Simulation summary

We ran r2SCAN meta-GGA on FeV20Si4C7(110) surface (Cmm2) and found that its surface energy is 2.70 J m-2.
When GaMg2CuTe4 (I-42m) is calculated with r²SCAN+rVV10, the bulk modulus B is 46 GPa.
We ran r²SCAN+rVV10 on Sc5SbTe4 (I4/m) and found that its heat of formation is -1.27 eV per atom.
We ran r2SCAN meta-GGA on carbon at an interstitial site in PtFe2 (I4_1/amd) and found that its binding energy of a single interstitial C atom is -1.15 eV, its relaxation volume of one C interstitial is 2.9 Å3 and its change in total magnetic moment of the cell on adding one C atom is -1.77 Bohr magnetons.
When a neutral vacant nitrogen site in InZr3N (Cmcm) (nitrogen-rich environment) is calculated with r2SCAN meta-GGA, the formation energy is 4.91 eV.
We ran HSE06 hybrid DFT on Ga8As7P (F-43m) and found that its volume per atom is 22.6 Å³/atom.
We ran r2SCAN meta-GGA on MgSO4 (Cmcm) (remark: with most of the surface rearranged) and found that its crystal elongation from the Wulff construction is 1.103, its flatness of the equilibrium crystal shape is 1.58, its area fraction of the dominant facet family in the Wulff shape is 77 %, its surface energy weighted by Wulff facet area fractions is 0.54 J m-2, its formation energy of a 5 nm nanoparticle is -2.075 eV per atom and its Wulff shape sphericity Ψ is 0.85.
We ran r2SCAN meta-GGA on Ni19Ge12 (C2) (remark: another defect is cheaper) and found that its minimum site-exchange energy of two unlike atoms is 2.08 eV.
When NiMnAs (P-62m) is calculated with r2SCAN meta-GGA, the calculated density is 7.63 g/cc, the decomposition energy ΔE_d (compound minus competing phases) is 18 meV/atom, the energy of cohesion is 3.98 eV per atom and the electronic density of states at the Fermi level N(E_F) is 0.37 per eV per atom.
We ran r2SCAN meta-GGA on Nb2Ge (I4/mcm) and found that its heat of formation is -0.43 eV per atom.
We ran the study of a defect (r²SCAN, against HSE06's band edges, with one trapped carrier's self-interaction removed) on F on O's site in Zn2TiO4 (Imma) and found that its defect formation energy for a midgap Fermi level, minimized over the allowed atomic chemical potentials is -1.00 eV.
When MoMn2P12 (C2/c) is calculated with DD-r²SCANH with spin-orbit coupling, the bandgap difference (lowest direct − fundamental, DD-r2SCANH) is 0.29 eV.